Calculated properties

When a surface Mo atom (bonded to H, O and 10 Mo, and to C of the adsorbate; 1.0 Å below the adsorbate-free surface's top heavy atom) beside intact adsorbed GaMe3 on O(2×1)/Mo(110) with threefold-hollow adsorption at θ_O = 0.5 (coverage = 0.89/nm2) is calculated with PBEsol ΔSCF on r2SCAN+rVV10 geometries (remark: its lab check passed, but had no case like this; at best metastable, as a reacted form is lower), the core-level Mo 3d5/2 binding energy (from the Fermi level, calibrated to one measured line) is 228.14 eV and the core-level Mo 3d5/2 binding-energy shift (relative to the substrate's own line) is 0.24 eV. We ran r2SCAN on P42/nmc tetragonal Hf0.5Zr0.5O2, La on 6.25% of cation sites, compensating O vacancies on 1.56% of O sites (epitaxially strained to the (111) plane of the polar phase at 0% biaxial strain, in its own lowest-energy orientation, single Hf15Zr15La2O63 SQS) (remark: the same calculation in r2SCAN+rVV10 missed its lab check; the tetragonal cell is distorted, and is tetragonal only on average) and found that its mean static permittivity (at fixed strain) is 44.2, its static permittivity normal to the film (at fixed strain, with its fourfold axis at about 55° to the film's normal) is 41.1, its lowest principal static permittivity (at fixed strain) is 22.0, its middle principal static permittivity (at fixed strain) is 52.8 and its highest principal static permittivity (at fixed strain) is 57.7. When (CH)_S defect in isolated 1L 1T-SnS2 is calculated with HSE06 (remark: such values missed their lab check), the transition level above valence band (+1/-1) is 1.23 eV, the transition level below conduction band (+1/-1) is 1.29 eV and the transition level relative to the vacuum level (+1/-1) is -6.21 eV. When the gas-phase ion-pair formation e⁻ + HfI(NMe2)2 → HfI(NMe2)⁺ + NMe2⁻ + e⁻ is calculated with B2GP-PLYP-D3(BJ)//ωB97X-D3(BJ) (remark: not checked against measurements), the thermochemical threshold energy at 0 K is 9.91 eV. When a nitrogen interstitial (N_i) in aluminum nitride (AlN) (charge +1, spin 1, about Cs symmetry, nucleus: Al with 4 N at 1.84 to 1.89 Å, 1.89 Å from the atom with the most spin, mean of 2 alike) is calculated with PBEsol on HSE06 geometries, the quadrupole coupling eQVzz/h of ²⁷Al is 12.5 MHz and the net spin on the atom (in its Voronoi cell) is 0.031 electrons. We ran PBEsol ΔSCF on r2SCAN+rVV10 geometries on a C atom (in C3H7Cl2Si; bonded to 2 H and 2 C) of reacted Si(nPr)Cl3 (split into C3H7Cl2Si (on O) and Cl (on Hf)) on OH-terminated amorphous HfO2 (6.7 OH nm⁻²) (coverage = 0.84/nm2) (remark: not checked against measurements; one small patch, and a learned potential made the glass; other products may be lower) and found that its core-level C 1s binding-energy shift (relative to C bonded to 2 H and 2 C in gaseous Si(nPr)Cl3) is -1.49 eV. We ran LDA on layered hexagonal GaN doped with 8.33 cat% In, held flat (zero stress, one Ga44In4N48 special quasirandom structure (SQS)) (remark: not checked against measurements) and found that its energy relative to the wurtzite phase is 471.0 meV per formula unit. When CHCO(a) → CHC(a) + O(a) on the Ru(0001) surface with a preadsorbed oxygen density of 11.8 atoms/nm² (A = 1.02 nm²) is calculated with harmonic transition-state theory on optB88-vdW//rev-vdW-DF2 (remark: the same calculation in rev-vdW-DF2 missed its lab check on clean surfaces' barriers; an adsorbed state may be short-lived), the log10 of the forward rate constant in s⁻¹ (200 °C) is -15.4, the log10 of the forward rate constant in s⁻¹ (300 °C) is -10.7 and the log10 of the forward rate constant in s⁻¹ (400 °C) is -7.3. We ran LAK with a full core hole on r2SCAN geometries on an O atom (neighbours Ga at 1.85 Å (which has 4 O), Ga at 1.86 Å (4 O), Zn at 2.00 Å (4 O); 2.83 Å from the defect) at an O vacancy (charge +2; the missing O was bonded to 1 In and 2 Ga; nearest metals In at 2.1 Å, Ga at 2.6 Å, Ga at 2.7 Å, Ga at 2.8 Å and Zn at 3.0 Å) in amorphous form of InGaZnO4 (1 eV line broadening, absolute energy scale set by the measured peak of ZnO) (remark: not checked against measurements; a learned potential made the glass; includes a lasting rearrangement of the glass) and found that its peak cross-section of the O K-edge absorption (1st of 3 peaks) is 1.11 Mb, its peak cross-section of the O K-edge absorption (2nd of 3 peaks) is 0.53 Mb and its peak cross-section of the O K-edge absorption (3rd of 3 peaks) is 0.36 Mb. We ran ωB97M-V//ωB97X-D3(BJ) on gaseous Ir(NMe2)⁺ (doublet, cation of: (dimethylamido)iridium) (remark: a ground state's spin is unsure) and found that its electronic energy of the quartet relative to the doublet is 0.09 eV. When the aqueous cleavage of the Ga-O bond of Ga(OH)2(H2O)-OSn(OH)3 (a cluster model of an oxide of In, Ga, Zn or Sn, such as IGZO or ITO) by H2O2 (keeping its O-O bond) (plus 3 explicit H2O, etchant conc. 1 M, route beginning with attachment of the incoming group to the metal) is calculated with ωB97M-V/SMD//B3LYP-D4 (remark: this method missed its lab check; includes the metal's uptake of water; the metal may hold too few waters; forms with a further bridge, which can be much lower, were left out), the electronic energy of the reactant complex relative to the separated reactants is -123.8 kJ/mol, the electronic energy of the first transition state relative to the separated reactants (Ga-O forms and H transfer) is -95.8 kJ/mol, the electronic energy of the intermediate relative to the separated reactants (with the bond whole and a new group other than water on the metal) is -136.7 kJ/mol, the electronic energy of the second transition state relative to the separated reactants (Ga-O breaks) is -77.9 kJ/mol and the electronic energy of the product complex relative to the separated reactants is -96.4 kJ/mol. When the dissociation of SiN(C(CH3)(NCH3))(CH3)* into Me-amd* and Si* on the Ir(111) surface (Me-amd: N,N'-dimethylacetamidinate) is calculated with RPBE//rev-vdW-DF2, the activation barrier from the adsorbed reactant is 0.51 eV. We ran PBEsol on Mo_5 cluster on the clean distorted cubic TaN(100) surface (energetically preferred flat adsorption geometry) (remark: a soft, vacancy-free slab, unlike the real crystal) and found that its shortest Mo-Mo distance within the cluster is 2.40 Å, its shortest distance to a surface N atom is 1.98 Å, its net Bader charge on the cluster is 0.41 e, its net Hirshfeld spin moment on the cluster is 0.0 μB and its adhesion energy against the free cluster frozen in this shape (positive if bound) is 15.36 eV. We ran r2SCAN-D4//ωB97X-D3(BJ) on the reactant complex of the gas-phase silylation Cu(Me-amd) + Si2H6 → Cu(SiH3) + SiH3N(C(CH3)(NCH3))(CH3) (singlet; Me-amd: N,N'-dimethylacetamidinate) (remark: not checked against measurements) and found that its enthalpy at 298 K relative to the separated reactants is -155.7 kJ/mol. When the reaction CH3CH2CH2* → CH3CHCH2* + H* on Ni(111) is calculated with harmonic transition-state theory on RPBE//rev-vdW-DF2, the log10 of the forward rate constant in s⁻¹ (200 °C) is 10.9, the log10 of the forward rate constant in s⁻¹ (300 °C) is 11.2, the log10 of the forward rate constant in s⁻¹ (400 °C) is 11.5 and the log10 of the backward rate constant in s⁻¹ (300 °C, per site at unit coverages) is 8.3. When the reaction InCl(g) → InCl* (adsorption of a growth species) on clean GaP(001)-2×4 with mixed dimers (2.36 nm² cell) is calculated with r2SCAN+rVV10, the shortest bond from the adsorbed In to the surface's Ga is 3.09 Å, the shortest bond from the adsorbed In to the surface's P is 3.18 Å and the shortest bond from the adsorbed Cl to the surface's Ga is 2.34 Å. When gaseous NiHI (name: hydridoiodonickel) is calculated with B2GP-PLYP-D3(BJ)//ωB97X-D3(BJ) (remark: the singlet is spin-contaminated, so the true gap may differ much), the electronic energy of the singlet relative to the triplet is 0.66 eV. When cubic ruthenium aluminide (RuAl) (space group Pm-3m) (uniaxial tension along [111] superimposed on a constant hydrostatic tensile stress of 2 GPa, other stress components relaxed, stress and strain relative to the hydrostatic state) is calculated with r2SCAN (remark: run without spin, though a magnetic state lies lower at the highest stress), the distance between the Ru-Al neighbours that the load stretches most (at 0% tensile strain) is 2.589 Å, the distance between the Ru-Al neighbours that the load stretches most (at 1% tensile strain) is 2.615 Å, the distance between the Ru-Al neighbours that the load stretches most (at 2.5% tensile strain) is 2.654 Å, the distance between the Ru-Al neighbours that the load stretches most (at 5% tensile strain) is 2.719 Å, the distance between the Ru-Al neighbours that the load stretches most (at 7.5% tensile strain) is 2.784 Å and the distance between the Ru-Al neighbours that the load stretches most (at 10% tensile strain) is 2.848 Å. When Ni adatom on free-standing monolayer black phosphorus is calculated with r2SCAN+rVV10 (remark: not checked against measurements), the formation energy when neutral (from fcc Ni) is 0.89 eV. We ran PBEsol (partly with r2SCAN force constants) + T-matrix and Boltzmann transport on the O vacancy in beta-gallium(III) oxide (3-coordinated O site shared by two Ga octahedra, 1×10²⁰ uncharged defects per cm³) (remark: the same calculation in r2SCAN missed its lab check; the longest shear waves are probably too slow; a lower structure may have been missed; this charge state may not be the stable one) and found that its mean phonon-defect scattering rate (1 THz) is 15 ns⁻¹. We ran DD-r2SCAN on substitutional germanium on the phosphorus site (Ge_P) in indium phosphide (InP) (ground-state structure at each charge state q) and found that its transition level above valence band (0/-1) is 0.29 eV, its pressure coefficient of the transition level's height above the valence band (0/-1) is -4 meV/GPa and its pressure coefficient of the transition level's depth below the conduction band (0/-1) is 92 meV/GPa. Measurements on InP (zincblende, F-43m) find a defect level above the valence band of 210 meV (for Ge, deep acceptor). We ran HSE06 on a vacancy–carbon defect pair (V_O–C_N) in sinoite (disilicon dinitride oxide) (charge 0, spin 1/2, about C1 symmetry, nucleus: N with 3 Si at 1.72 to 1.73 Å, 2.8 Å from the atom with the most spin) and found that its net p spin on the atom (in its PAW sphere) is 0.023 electrons. We ran r2SCAN on an O atom (bonded to 3 Ga; 2.91 Å from the defect) at an O vacancy holding one H (charge +1; as H on metal; the missing O was bonded to 1 In and 2 Ga; nearest metals Ga at 1.8 Å, In at 2.2 Å, Ga at 2.3 Å, Ga at 3.4 Å and Ga at 3.7 Å) in amorphous indium-gallium oxide (1:5 In:Ga) (remark: not checked against measurements; a learned potential made the glass; without the cell's charged background, about 0.2 eV higher per unit of positive charge; with the core hole its sign may differ) and found that its initial-state O 1s binding-energy shift (relative to its element's mean in the defect-free film) is 0.23 eV and its initial-state O 1s binding-energy shift (relative to the same atom without the defect) is 0.02 eV. When substitutional antimony on the nitrogen site (Sb_N) in β-silicon nitride (ground-state structure at each charge state q) is calculated with DD-r2SCAN (remark: not checked against measurements), the lowest principal value of the elastic dipole (positive if it expands the crystal) (charge 0) is 8.3 eV, the middle principal value of the elastic dipole (positive if it expands the crystal) (charge 0) is 27.7 eV and the highest principal value of the elastic dipole (positive if it expands the crystal) (charge 0) is 42.7 eV.